Calculated properties

* KLa2Te2 [P4/nmm]: DFT-r2SCAN magnetic moment 0.06 μB per atom